Simulation summary

[r2SCAN+rVV10] TlSn2I5 (space group I4/mcm) (remark: or more): electron mass in the heaviest direction = 50 mₑ
[r²SCAN] La4MgO6Te (space group P4/mmm, No. 123) (remark: or more): electron mass in the heaviest direction = 50 mₑ, hole mass in the heaviest direction = 50 mₑ
[r2SCAN+rVV10] PbMnTeI2 (space group P3m1, No. 156) (remark: or more): electron mass in the heaviest direction = 50 mₑ
[r²SCAN] Rb9Tl7V8O28 (space group P3m1, No. 156) (remark: or more): electron mass in the heaviest direction = 50 mₑ